Computed values

Compound	Case	Theory	Remark	Result
amorphous In-Ga-Zn-O (In:Ga:Zn = 2:3:1)	Ga atom (bonded to 4 O; 2.96 Å from the defect) at interstitial H (charge -1; as a hydroxyl; nearest metals In at 2.6 Å, Ga at 2.8 Å, In at 2.9 Å, Ga at 3.0 Å and In at 3.1 Å)	LAK on r2SCAN geometries	such values missed their lab check; a learned potential made the glass; metals trap two of the electrons, and in HSE06 such forms are almost never as stable as charge +1; includes a lasting rearrangement of the glass	nuclear quadrupole coupling constant C_Q of ⁷¹Ga 19.7 MHz
a-In-Ga-O (cation ratio In:Ga = 1:5)	Ga atom (bonded to 5 O at 1.88 to 2.05 Å), defect-free, melt-quenched sample 4	HSE06 on r2SCAN geometries	such values missed their lab check; a learned potential made the glass	nuclear quadrupole coupling constant C_Q of ⁷¹Ga -19.0 MHz
amorphous InGaZnO₄ cooled from the melt at 3 K/ps	Ga atom (bonded to 5 O; 3.59 Å from the defect) at interstitial H (charge +1; as a hydroxyl; nearest metals In at 2.6 Å, In at 2.6 Å, In at 2.6 Å, Zn at 2.7 Å and Zn at 3.0 Å)	HSE06 on r2SCAN geometries	such values missed their lab check; a learned potential made the glass	nuclear quadrupole coupling constant C_Q of ⁷¹Ga -18.2 MHz
amorphous In-Ga-Zn-O (In:Ga:Zn = 1:2:1)	Ga atom (bonded to 4 O; 3.96 Å from the defect) at interstitial H (charge -1; as a hydroxyl; nearest metals Zn at 2.3 Å, Zn at 2.4 Å, Zn at 2.6 Å, Ga at 2.8 Å and Ga at 3.5 Å)	r²SCAN	such values missed their lab check; a learned potential made the glass; metals trap two of the electrons, and in HSE06 such forms are almost never as stable as charge +1; includes a lasting rearrangement of the glass	nuclear quadrupole coupling constant C_Q of ⁷¹Ga 24.0 MHz; EFG asymmetry parameter η 0.63
a-Ga-Zn-O (cation ratio Ga:Zn = 5:1)	Ga atom (neighbours O at 1.90, 1.92, 1.94 and 2.05 Å; H at 1.60 Å; nearest metal Ga at 2.80 Å; 1.6 Å from the defect) at two interstitial H from a split H2 (charge 0; as one H on metal and a hydroxyl; the metals nearest to either H are Ga at 1.6 Å, Ga at 2.4 Å, Ga at 2.5 Å, Zn at 2.8 Å and Ga at 3.0 Å)	LAK on r2SCAN geometries	such values missed their lab check; a learned potential made the glass	nuclear quadrupole coupling constant C_Q of ⁷¹Ga 19.9 MHz; EFG asymmetry parameter η 0.62
amorphous In-Ga-Zn oxide (In:Ga:Zn = 3:2:1)	Ga atom (bonded to 4 O; 3.08 Å from the defect) at interstitial H (charge +1; as a hydroxyl; nearest metals Ga at 2.4 Å, Zn at 2.5 Å, Ga at 2.8 Å, Zn at 2.9 Å and Ga at 3.1 Å)	r²SCAN	such values missed their lab check; a learned potential made the glass	nuclear quadrupole coupling constant C_Q of ⁷¹Ga -18.1 MHz; EFG asymmetry parameter η 0.82
a-In-Ga-O (cation ratio In:Ga = 1:2)	Ga atom (bonded to 5 O; 3.53 Å from the defect) at an O vacancy holding one H (charge -1; as H on metal; the missing O was bonded to 2 In and 1 Ga; nearest metals In at 1.9 Å, In at 1.9 Å, Ga at 1.9 Å, In at 3.3 Å and Ga at 3.5 Å)	HSE06 on r2SCAN geometries	such values missed their lab check; a learned potential made the glass; metals trap two of the electrons, and in HSE06 such forms are almost never as stable as charge +1; the sign means little, as η is near 1	nuclear quadrupole coupling constant C_Q of ⁷¹Ga -13.3 MHz
a-Ga-Zn-O (cation ratio Ga:Zn = 1:2)	Ga atom (neighbours O at 1.80, 1.84 and 1.85 Å; H at 1.68 Å; nearest metal Zn at 2.93 Å; 1.68 Å from the defect) at an O vacancy holding one H (charge +1; as H on metal; the missing O was bonded to 1 Ga and 2 Zn; nearest metals Ga at 1.8 Å, Zn at 1.9 Å, Zn at 2.6 Å, Zn at 3.4 Å and Ga at 3.4 Å)	LAK on r2SCAN geometries	such values missed their lab check; a learned potential made the glass	nuclear quadrupole coupling constant C_Q of ⁷¹Ga -9.7 MHz; EFG asymmetry parameter η 0.63
non-crystalline Ga₂O₃	Ga atom (bonded to 4 O; 3.59 Å from the defect) at interstitial H (charge -1; as H on metal; nearest metals Ga at 1.7 Å, Ga at 1.8 Å, Ga at 2.6 Å, Ga at 2.9 Å and Ga at 3.2 Å)	LAK on r2SCAN geometries	such values missed their lab check; a learned potential made the glass; usually not the lowest form at this charge	nuclear quadrupole coupling constant C_Q of ⁷¹Ga -20.0 MHz
a-Ga-Zn-O (cation ratio Ga:Zn = 2:1)	Ga atom (bonded to 4 O; 3.60 Å from the defect) at interstitial H (charge +1; as a hydroxyl; nearest metals Ga at 2.3 Å, Zn at 2.6 Å, Zn at 2.6 Å, Ga at 3.1 Å and Zn at 3.1 Å)	r²SCAN	such values missed their lab check; a learned potential made the glass	nuclear quadrupole coupling constant C_Q of ⁷¹Ga 21.9 MHz; EFG asymmetry parameter η 0.35
amorphous In-Ga-Zn-O (In:Ga:Zn = 1:4:1)	Ga atom (bonded to 4 O; to 5 O without the defect; 3.70 Å from the defect) at an O vacancy holding one H (charge -1; as H on metal; the missing O was bonded to 3 Ga; nearest metals Ga at 1.5 Å, Ga at 2.1 Å, Ga at 2.4 Å, Ga at 3.7 Å and Ga at 3.8 Å)	LAK on r2SCAN geometries	such values missed their lab check; a learned potential made the glass; metals trap two of the electrons, and in HSE06 such forms are almost never as stable as charge +1; the sign means little, as η is near 1	nuclear quadrupole coupling constant C_Q of ⁷¹Ga 18.7 MHz
a-In-Ga-O (cation ratio In:Ga = 2:1)	Ga atom (bonded to 5 O; 3.35 Å from the defect) at interstitial H (charge -1; as H on metal; nearest metals In at 1.8 Å, In at 2.0 Å, Ga at 2.4 Å, Ga at 3.3 Å and Ga at 3.6 Å)	r²SCAN	such values missed their lab check; a learned potential made the glass; usually not the lowest form at this charge	nuclear quadrupole coupling constant C_Q of ⁷¹Ga 17.6 MHz; EFG asymmetry parameter η 0.55
a-Ga-Zn-O (cation ratio Ga:Zn = 1:1)	Ga atom (bonded to 4 O; 3.44 Å from the defect) at interstitial H (charge -1; as H on metal; nearest metals Ga at 1.5 Å, Zn at 2.1 Å, Ga at 2.7 Å, Zn at 2.9 Å and Ga at 3.1 Å)	LAK on r2SCAN geometries	such values missed their lab check; a learned potential made the glass; usually not the lowest form at this charge	nuclear quadrupole coupling constant C_Q of ⁷¹Ga 13.4 MHz
amorphous In-Ga oxide (In:Ga = 3:1)	Ga atom (bonded to 4 O at 1.83 to 1.87 Å), defect-free, quenched sample 6	r²SCAN	such values missed their lab check; a learned potential made the glass	nuclear quadrupole coupling constant C_Q of ⁷¹Ga -14.4 MHz; EFG asymmetry parameter η 0.87
amorphous In-Ga-Zn-O (In:Ga:Zn = 1:3:2)	Ga atom (neighbours O at 1.82, 1.86 and 1.93 Å; H at 1.55 Å; nearest metal Ga at 3.20 Å; 1.55 Å from the defect) at an O vacancy with one H 3.9 Å away (charge -1; as H on metal; the missing O was bonded to 2 Ga and 1 Zn; the metals nearest to the vacant site are Zn at 1.2 Å, Ga at 1.8 Å, Ga at 2.2 Å, Zn at 3.1 Å and Zn at 3.6 Å)	r²SCAN	such values missed their lab check; a learned potential made the glass; metals trap two of the electrons, and in HSE06 such forms are almost never as stable as charge +1; includes a lasting rearrangement of the glass; the sign means little, as η is near 1	nuclear quadrupole coupling constant C_Q of ⁷¹Ga -28.8 MHz; EFG asymmetry parameter η 0.89
amorphous In-Ga-Zn-O (In:Ga:Zn = 1:1:2)	Ga atom (bonded to 4 O; 3.81 Å from the defect) at an O vacancy holding one H (charge +1; as H on metal; the missing O was bonded to 1 Ga and 3 Zn; nearest metals Zn at 1.8 Å, Zn at 1.8 Å, Zn at 2.2 Å, Ga at 2.7 Å and Zn at 3.3 Å)	HSE06 on r2SCAN geometries	such values missed their lab check; a learned potential made the glass; the sign means little, as η is near 1	nuclear quadrupole coupling constant C_Q of ⁷¹Ga -19.5 MHz